Relaxed structures from a DFT study of Al substituting for Mo at the coincidence interface of tetragonal MoSi2(110) with N-terminated TiN(111)

They can include metastable forms and reference structures, such as a clean host or a free molecule. Learned potentials proposed many of the starting structures, and made any amorphous part.

A slab (Mo26N36Si52Ti27), relaxed in r2SCAN with the first 30 atoms held:
141
Lattice="9.0347 0 0 4.4959 7.8367 0 0 0 35.65" pbc="T T F"
Ti 1.481 0.875 12.351
Ti 4.508 0.895 12.445
Ti 7.517 0.874 12.396
Ti 2.994 3.488 12.399
Ti 5.972 3.499 12.375
Ti 9.009 3.476 12.351
Ti 4.486 6.066 12.375
Ti 10.533 6.091 12.445
Ti 7.482 6.087 12.453
N 2.892 0.066 13.424
N 4.514 2.606 13.414
N 9.011 5.101 13.424
N 6.029 5.245 13.409
N 12.02 5.245 13.414
N 6.098 0.053 13.511
N 10.524 2.616 13.512
N 0.005 0.003 13.567
N 7.52 2.629 13.567
Mo 9.047 1.76 15.047
Si 2.433 0.372 15.161
Si 6.674 0.386 15.235
Si 2.192 3.023 15.203
Si 6.799 3.035 15.232
Si 9.047 4.551 15.161
Si 4.495 7.013 15.232
Mo 4.515 1.828 15.449
Mo 11.346 5.633 15.449
Mo 6.718 5.645 15.455
Si 4.536 4.381 15.595
Si 8.975 6.952 15.67
N 2.998 0.001 6.501
N 6.01 0.002 6.505
N 9.02 0.001 6.502
N 4.497 2.613 6.504
N 7.507 2.613 6.502
N 10.519 2.613 6.5
N 5.995 5.226 6.502
N 9.007 5.226 6.501
N 12.018 5.226 6.504
Ti 2.991 1.741 7.242
Ti 6 1.741 7.247
Ti 9.013 1.741 7.234
Ti 4.49 4.354 7.247
Ti 7.501 4.354 7.242
Ti 10.512 4.355 7.242
Ti 5.988 6.966 7.242
Ti 8.999 6.966 7.247
Ti 12.009 6.965 7.247
N 1.497 0.873 8.787
N 4.506 0.868 8.789
N 7.514 0.873 8.792
N 2.989 3.485 8.782
N 6.004 3.486 8.78
N 9.016 3.49 8.787
N 4.491 6.099 8.78
N 7.51 6.104 8.783
N 10.509 6.103 8.789
Ti 3.012 0.008 9.9
Ti 6.017 0.006 9.921
Ti 9.022 0 9.893
Ti 4.508 2.617 9.909
Ti 7.507 2.615 9.893
Ti 10.534 2.622 9.878
Ti 6.01 5.234 9.899
Ti 9.019 5.235 9.899
Ti 12.027 5.234 9.91
N 2.994 1.747 11.124
N 6.013 1.745 11.139
N 9.014 1.741 11.129
N 7.511 4.358 11.121
N 10.519 4.354 11.124
N 5.997 6.973 11.121
N 12.019 6.974 11.139
N 4.494 4.357 11.151
N 9.01 6.972 11.154
Si 10.125 2.385 17.501
Si 3.377 1.129 17.615
Si 7.935 1.117 17.558
Si 5.643 2.397 17.616
Mo 7.9 3.698 17.588
Si 10.174 4.994 17.615
Si 12.4 6.328 17.616
Mo 5.618 7.639 17.589
Mo 3.365 3.703 17.666
Si 5.654 5.028 17.668
Si 7.862 6.307 17.709
Mo 10.166 7.642 17.658
Si 2.241 0.446 19.872
Si 6.778 0.447 19.889
Mo 4.518 1.746 19.889
Mo 9.036 1.754 19.866
Si 2.257 3.061 19.884
Si 6.791 3.064 19.857
Si 4.482 4.35 19.891
Si 9.015 4.348 19.872
Mo 6.759 5.669 19.891
Mo 11.276 5.677 19.889
Si 4.516 6.992 19.857
Si 9.038 6.988 19.894
Si 3.397 1.112 22.149
Si 7.926 1.112 22.129
Si 5.631 2.404 22.135
Si 10.153 2.401 22.146
Mo 3.378 3.71 22.147
Mo 7.898 3.712 22.138
Si 10.168 5.02 22.149
Si 7.873 6.314 22.142
Si 12.401 6.315 22.135
Mo 5.629 7.63 22.138
Mo 10.149 7.632 22.141
Si 5.636 5.018 22.164
Si 2.236 0.429 24.407
Si 6.793 0.455 24.368
Mo 4.512 1.765 24.405
Mo 9.043 1.759 24.394
Si 6.767 3.063 24.416
Si 8.998 4.353 24.407
Mo 6.75 5.663 24.399
Mo 11.289 5.662 24.404
Si 4.503 6.972 24.416
Si 9.033 6.985 24.372
Si 2.267 3.067 24.492
Si 4.482 4.35 24.465
Mo 10.179 7.65 26.524
Si 3.459 1.02 26.577
Si 7.894 1.093 26.625
Mo 7.885 3.733 26.615
Si 10.119 5.12 26.576
Mo 5.639 7.608 26.615
Si 5.633 2.422 26.737
Mo 3.342 3.689 26.732
Si 5.62 5.009 26.706
Si 7.881 6.319 26.653
Si 12.417 6.308 26.736
Si 9.989 2.307 26.753
Si 4.636 0.637 28.715
Mo 2.451 1.659 28.653
Mo 10.172 3.926 28.652
Si 10.376 6.33 28.714
Si 7.924 5.021 28.79
Si 6.775 7.002 28.789
